Calculated properties

## decomposition of *COH to *OH and *C over PtSi(011) with Si termination (axis convention b < a < c)
r²SCAN+rVV10//rev-vdW-DF2 results
remark: the same calculation in rev-vdW-DF2 missed its lab check; the surface itself rearranges
forward activation barrier from the adsorbed reactant: 1.51 eV

## Rh(110) with one Rh atom 1.2 Å below the surface replaced by Ge
BEEF-vdW on rescaled rev-vdW-DF2 geometries results
remark: the same calculation in rev-vdW-DF2 missed its lab check on pure metals
energy to replace one rhodium atom with germanium using the elemental solids as reservoirs: -1.20 eV
seg. energy (ref. like site at depth 5.2 Å, negative favors this site): -0.39 eV

## gas-phase dissociative electron attachment e⁻ + Ru(allyl)Br → RuBr⁻ + allyl
CCSD(T)//ωB97X-D3(BJ) results
remark: not checked against measurements
thermochemical threshold Eth(0 K): 1.68 eV

## OH-terminated amorphous SiO2 (4.1 OH nm⁻²), trichloro(propyl)silane adsorbed, 1.45 nm² supercell
transition-state theory on r²SCAN+rVV10 results
remark: not checked against measurements; one patch of a glass that a learned potential made; the slab has a lower form
kB T² d ln k_des/dT for molecular desorption at 250 °C: 0.71 eV
log₁₀ of the Arrhenius prefactor for desorption of the intact molecule, in s⁻¹, at 250 °C: 17.7
common logarithm of k_des in s⁻¹ for the molecularly adsorbed species leaving intact at 150 °C: 9.2
common logarithm of k_des in s⁻¹ for the molecularly adsorbed species leaving intact at 250 °C: 10.8
common logarithm of k_des in s⁻¹ for the molecularly adsorbed species leaving intact at 350 °C: 11.9
common logarithm of k_des in s⁻¹ for the molecularly adsorbed species leaving intact at 450 °C: 12.7

## isolated S atom adsorbed on the bare Ta termination of θ-TaN(0001)
rev-vdW-DF2 results
remark: the same calculation in r2SCAN+rVV10 missed its lab check on barriers
adatom migration barrier for hopping in the most favourable direction: 0.731 eV

## isolated W atom on suspended defect-free single-layer 2H-WSe2, strained 4% biaxially in tension, where the atom settles on the sheet
r²SCAN+rVV10 results
Bader effective charge of W, positive for electron loss: 0.46 e
m_Hirshfeld(W): 4.08 Bohr magnetons
net magnetic moment (spin): 6 Bohr magnetons
d_min(W–Se): 2.56 Å
smallest W···W distance: 3.04 Å

## rutile TiO2 with 5 Zr for Ti in 8 formula units, one quasi-random cell, stress-free, space group Imm2, the ideal rutile cell's axes a ≤ b, single domain at 0 K and fixed strain
r²SCAN+rVV10 with PBEsol's Born charges and ε∞ results
remark: this method missed its lab check; the cell is polar, so this may be a frozen ferroelectric's response; undoped rutile TiO2 comes out much too soft
static relative permittivity εr (lowest principal value): 33.6
median eigenvalue of the static permittivity tensor εs: 54.9
largest principal static dielectric constant: 55.4

## aqueous [CrF2(OH)(H2O)3] complex, octahedral structure, 2S + 1 = 4
B3LYP-D4/C-PCM with no outer waters results
d(Cr–F): 1.889 Å
Cr–O distance to the hydroxido ligand: 1.890 Å
shortest Cr–O(aqua) bond length: 2.066 Å
longest Cr–O(H2O) bond: 2.115 Å

## the reaction Ru(cyclo[C(CHCH3)CHCHCHCH])* → Ru* + cyclo[C(CHCH3)CHCHCHCH]* on Ru(10-11)
harmonic transition-state theory on rev-vdW-DF2 results
remark: this method missed its lab check on barriers
log10(kf/s⁻¹) at 200 °C: 10.1
log10(kf/s⁻¹) at 300 °C: 10.6
log10(kf/s⁻¹) at 400 °C: 10.9
base-10 logarithm of the per-site reverse rate constant in s⁻¹ at 300 °C and unit coverages: 8.1

## gas-phase dissociative electron attachment e⁻ + Al(OMe)2 → Al(OMe) + OCH3⁻
B2GP-PLYP-D3(BJ)//ωB97X-D3(BJ) results
remark: not checked against measurements
thermochemical threshold Eth(0 K): 1.27 eV

## GaAs (space group F-43m) doped with C to 1.4×10²¹ cm⁻³ (6.25% substitution of Ga), periodically doped with neutral impurities, r2SCAN cell parameters from before doping, excluding SOC
HSE06 on r²SCAN geometries results
remark: not checked against measurements; its carriers are neither clearly free nor bound
calculated mean height above the valence band edge of the majority-spin impurity band in the forbidden gap: 1.27 eV
calculated offset from the valence band maximum to the bottom of the majority-spin in-gap dopant band: 0.43 eV
calculated E_top − E_VBM of the majority-spin in-gap impurity band: 1.40 eV
occupancy of the majority-spin in-gap impurity band: 75 %
percentage carbon character of the dopant-induced in-gap band in the majority spin channel: 19 %
combined contribution of the sites adjacent to the C dopant to the spin-majority defect band in the gap: 34 %

## a-In–Ga–Zn–O with cation ratio In:Ga:Zn = 1:3:2, Zn atom (bonded to 4 O; 3.63 Å from the defect) at interstitial H (charge -1; as a hydroxyl; nearest metals Zn at 2.4 Å, In at 2.7 Å, In at 2.8 Å, Ga at 2.8 Å and Ga at 3.0 Å)
DFT-r2SCAN results
remark: such values missed their lab check; a learned potential made the glass; it may ionize in a larger cell; metals trap two of the electrons, and in HSE06 such forms are almost never as stable as charge +1
QCC C_Q for Zn-67: 17.8 MHz
electric field gradient asymmetry parameter: 0.58

## N(CH3)3 adsorbate on the Al/Ni-terminated NiAl(110) facet
r²SCAN+rVV10//rev-vdW-DF2 results
remark: the same calculation in rev-vdW-DF2 missed its lab check on binding energies
harmonic free energy of adsorption at 10 Pa and 200 °C: 0.18 eV
harmonic free energy of adsorption at 10 Pa and 300 °C: 0.43 eV
harmonic free energy of adsorption at 10 Pa and 400 °C: 0.68 eV

## gaseous Nb(SH)4⁺, cation of: tetrakis(sulfanyl)niobium
ωB97M-V//ωB97X-D3(BJ) results
2S+1 (ground state): 1

## Si-rich antiphase boundary on (1 1 1) with displacement vector 1/2[1 0 0] in fluorite NiSi2
LAK + Landauer transport results
remark: the same calculation in r2SCAN missed its lab check on pure metals' clean boundaries
Sharvin-corrected specific resistance: 1.09 fΩ m²
average probability of electron reflection: 37.4 %
area-normalised Landauer conductance, G/A: 0.3448 ×10¹⁵ S/m²

## gas-phase ion-pair formation e⁻ + TiCpCl3 → TiCpCl2⁺ + Cl⁻ + e⁻
ωB97M-V//ωB97X-D3(BJ) results
remark: not checked against measurements
thermochemical threshold Eth(0 K): 7.70 eV